First-principles data

P substituting for Te (site 2 of 2) in Ag2Ga2SeTe3 (C2) (1 in 12) was studied in optB86b-vdW, where its computed widest gap near the Fermi level equals 0.292 eV and its computed gap between filled and empty levels equals 0.000 eV.
Within DFT (LDA), a Se_i⁰ center in Cr2GaSe4 (No. 227) (28-atom cell, from the pure elements) (remark: doubtful: it includes the strain energy of another functional's geometry) is found to have a formation energy of 1.81 eV.
ZrCo3Si2 (C2/m) was studied in DFT-r2SCAN, where its density of states within about 0.4 eV of the Fermi level equals 0.629 states/eV per atom.
Within DFT-HSE06, a Rh_Ta center in ditantalum silicide (No. 140) (1 in 16) is found to have a density of states within about 0.4 eV of the Fermi level of 0.425 states/eV per atom.
MnGaGe (001) (No. 139) (11.5 Å film) was studied in DFT-HSE06 (remark: doubtful), where its work function equals 4.90 eV.
Within DFT (LDA), Co5Ge3 (No. 65) is found to have a density of states within about 0.4 eV of the Fermi level of 0.896 states/eV per atom, a spin polarisation near the Fermi level of -13.34 % and a largest spin moment on one atom of 0.464 μB.
Ta2NbVO10 (P-4m2) was studied in PBEsol+U (remark: doubtful: it includes the strain energy of another functional's geometry), where its energy of mixing from TaVO5 and TaNbO5 in the P4/n structure equals 10.21 meV/atom.
Within r2SCAN+rVV10, La2NiCuGe2 (11-20) (No. 187) (8.3 Å film) is found to have a density of states within about 0.2 eV of the Fermi level of 0.833 states/eV per atom.